crystal, symmetry, case, functional, result
BaAu5, #191, -, vdW-DF2, mean density of states in a window of roughly ±0.2 eV centred on EF 0.437 states/eV per atom
Ni3Cu3Sn2, #38, (001) plane strained biaxially by +1.2%, PBEsol, mean density of states in a window of roughly ±0.2 eV centred on EF 0.531 states/eV per atom; elastic strain energy 2.676 meV atom⁻¹; half-trace of the in-plane stress tensor (compression negative) 2.765 GPa